Computed values

formula, space group, theory, formation enthalpy [eV per atom]
MgAl2Te4, "R-3m, No. 166", optB88-vdW, -0.60